Computed values

formula & system & method & remark & result \\
\hline
oxygen vacancy in Pt(111)/a-Al2O3/Pt(111) stack & 5.6 Å from the electrode's outer plane at interface 1, in the amorphous Al2O3, at a site bonded to 4 Al, 9.9×10¹³ per cm² & HSE06 hybrid DFT & one site in one model; the defect moves or rebonds away from this site; only metastable here; includes a wider rearrangement of the stack; a lone defect's would differ; run without spin; not checked against measurements & formation energy at the electrode's Fermi level (against O2 molecules) 4.34 eV; scavenging energy to move this site's O into the electrode (negative if favourable) (between the electrode's inner atoms) 5.19 eV; energy to move this site's O to the nearer interface (negative if favourable) 3.53 eV \\
Ag(111) substrate with a pseudomorphic Ir coating & 1 monolayer & r2SCAN+rVV10 & - & work function 5.91 eV; shortest distance from the first layer to substrate Ag 2.82 Å; Bader charge per atom of the first layer -0.13 e; magnitude of the top layer's Hirshfeld spin moment per atom 0.75 μB; top layer's d-band centre relative to the Fermi level -1.47 eV \\